DFT results

Task: estimate the r2SCAN+rVV10 result for Ga-doped monoclinic ZrO2 (P21/c) with Ga on 6.25% of cation sites and charge-compensating vacancies on 1.56% of O sites (εxx = εyy = +1% referred to the polar phase's (001) plane, this phase's own lowest-energy orientation, one SQS realization, Zr30Ga2O63) (remark: not checked against measurements).
Answer: calculated bandgap energy (counting any defect levels) 4.15 eV

Q: What does HSE06 on r2SCAN+rVV10 geometries give for a bilayer of MoSiGeN4 (N-Si-N-Mo-N-Ge-N from the bottom) on WSi2N4 in AbBcBbA CaAbAaC stacking (atomic planes listed from the bottom, A/B/C for anions, layers strained to share one in-plane unit cell) (remark: not checked against measurements)?
A: The calculated bandgap energy is 1.96 eV.

Task: estimate the HSE06 on r2SCAN+rVV10 geometries result for nonpolar orthorhombic Pbcn HfO2 co-doped with 3.12% La on the cation sublattice and 1.56% H on the anion sublattice (relaxed lattice parameters and positions (zero stress), one Hf31LaO63H SQS, no configurational averaging) (remark: not checked against measurements).
Answer: calculated bandgap energy (counting any defect levels) 6.33 eV

Q: What does HSE06 on r2SCAN+rVV10 geometries give for Al- and H-doped o-HfO2 (Pca2₁), Al on 3.12% of cation sites and H on 1.56% of anion sites (fully relaxed, one Hf31AlO63H SQS, lowest unconstrained polarization switching pathway found for 32 f.u.)?
A: The calculated bandgap energy (at the transition state) is 6.21 eV.

Task: estimate the HSE06 on r2SCAN+rVV10 geometries result for an antiparallel bilayer of CdCl2 on HfSe2 in AbC AcB stacking (sites lettered from the bottom, anions in capitals, strained to a common lattice) (remark: not checked against measurements).
Answer: calculated bandgap energy 1.36 eV

Task: estimate the HSE06 on r2SCAN+rVV10 geometries result for HfO2:Gd (Pca2₁, 6.25% cation-site substitution, 1.56% of O sites vacant for charge balance) (uniform switching through the tetragonal structure, (001) film, ε_biax = -2%, one quasirandom Hf30Gd2O63 cell) (remark: 4f levels left out).
Answer: calculated bandgap energy (at the transition state) 5.35 eV

Q: What does PBEsol give for Mn-substituted ZnO in the zinc blende structure, with a Mn cation site fraction of 8.33% (relaxed lattice parameters and positions (zero stress), one Zn44Mn4O48 SQS, no configurational averaging) (remark: the same calculation in HSE06 missed its lab check; a structure has almost no gap, so the k-mesh may be too coarse)?
A: The calculated bandgap energy (counting any defect levels) is 0.00 eV.

Q: What does HSE06 on r2SCAN+rVV10 geometries give for indium- and phosphorus-doped TiO2 anatase (1 In and 1 P in place of titanium in 16 formula units) (min-energy config. found, stress = 0, SG Pm) (remark: not checked against measurements)?
A: The calculated bandgap energy is 3.66 eV.

Q: What does HSE06 on r2SCAN+rVV10 geometries give for wurtzite-structure AlN containing 12.5 at.% lithium and 12.5 at.% vanadium relative to total cations (relaxed lattice parameters and positions (zero stress), one Al36Li6V6N48 SQS, no configurational averaging) (remark: this method missed its lab check; a structure wasn't relaxed in its final electronic state; a structure has almost no gap, so the k-mesh may be too coarse)?
A: The calculated bandgap energy (counting any defect levels) is 0.75 eV.

Task: estimate the HSE06 on r2SCAN+rVV10 geometries result for anion-substituted wurtzite Al0.75Sc0.25N with 4.17 C and 4.17 O atoms per 100 anion sites (fully relaxed, one Al36Sc12C2N44O2 SQS, lowest unconstrained polarization switching pathway found for 48 f.u.).
Answer: calculated bandgap energy (at the transition state) 3.70 eV

Task: estimate the HSE06 on r2SCAN+rVV10 geometries result for perovskite BaTiO3:La,Al (1 La_Ba + 1 Al_Ti per 8 f.u.) (single quasirandom supercell with R3m symmetry at zero stress) (remark: not checked against measurements).
Answer: calculated bandgap energy 3.60 eV

Task: estimate the HSE06 on r2SCAN+rVV10 geometries result for a perovskite BaZrO3 supercell of 8 formula units with 1 Ba replaced by Bi and another 1 by Li (energetically most favorable arrangement found, stress-free cell (P4mm)) (remark: not checked against measurements).
Answer: calculated bandgap energy 4.92 eV

Task: estimate the HSE06 on r2SCAN+rVV10 geometries result for Ca-Ti co-doped h-BN-like GaN (8.33% Ca, 8.33% Ti of cation sites), constrained to be planar (wz (0001) in-plane lattice, ε∥ = -2%, 1 SQS, Ga40Ca4Ti4N48) (remark: this method missed its lab check).
Answer: calculated bandgap energy (counting any defect levels) 2.90 eV

Task: estimate the HSE06 on r2SCAN+rVV10 geometries result for perovskite SrZrO3:Sc,F (1 Sc_Zr + 1 F_O per 8 f.u.) (lowest-energy configuration found, zero stress, space group P1) (remark: not checked against measurements).
Answer: calculated bandgap energy 5.32 eV

Q: What does HSE06 on r2SCAN+rVV10 geometries give for antipolar orthorhombic (Pbca) HfO2 with Al on 3.12% of the cation sites and P on 3.12% of the cation sites (stress-free, one quasi-random Hf30AlPO64 cell) (remark: not checked against measurements)?
A: The calculated bandgap energy (counting any defect levels) is 5.77 eV.

Q: What does r2SCAN+rVV10 give for a coherent, periodic (111) multilayer of perovskite-phase SrZrO3 and BaZrO3 (1 and 1 cation planes in turn, stress-free, space group Pmn21) (remark: not checked against measurements)?
A: The calculated bandgap energy is 4.09 eV.